When the C-decorated Mo Σ5(310) grain boundary (2-fold cell, one C atom in interstitial void 1 and one in void 2) is calculated with LDA (Quantum ESPRESSO, on a learned potential's structure, mesh ang: 32), the segregation energy per defect is -2.05 eV and the boundary energy is -0.29 J/m².

We ran DFT (r2SCAN) on a Σ9(114) grain boundary in Ir with P in hole 1 and H in hole 3 and found that its segregation energy per defect is -1.38 eV, its boundary energy is 0.31 J/m² and its excess volume is 0.717 Å.

When a Σ13(134) grain boundary in Mo with its tight atom taken out, in a 2-fold cell is calculated with r2SCAN (our DFT code, on a learned potential's structure, mesh ang: 32), the segregation energy per defect is -0.215 eV and the boundary energy is 2.879 J/m².

When the Σ3(112) GB in Cu with a vacancy at its large-volume site, in a 2× supercell is calculated with r2SCAN (VASP, on a learned potential's structure, cutoff ev: 450, mesh ang: 32), the segregation energy per defect is -0.137 eV and the boundary energy is 1.198 J/m².